Computed values

At the SG4 level, orthorhombic AgIr2PtW4 (Pmm2, orthorhombic) shows a formation enthalpy of -0.06 eV per atom.

At the RPA@r²SCAN level, HfPdRuCu (P4/mmm) (1 + 1 superlattice) shows a formation enthalpy of -0.50 eV per atom.